Computed values

Cu3GeO4 (Pmn21, orthorhombic)
functional: DFT-PBEsol
min. optical phonon freq. at Γ (imag. as negative): 49.04 cm^-1

RuNi2Cu (P4/mmm), (110) surface, 7.3 Å film
functional: BEEF-vdW
WF: 5.04 eV

cubic Cu3N
functional: HSEsol
calculated largest energy gap near the Fermi level: 0.853 eV
calculated occupied-unoccupied gap: 0.853 eV
expt.: band gap 1.75 eV

TaNiGe(010) surface (Pnma, orthorhombic), d_slab = 7.5 Å
functional: SG4
remark: doubtful: it includes the strain energy of another functional's geometry
surface energy γ: 2.67 J/m²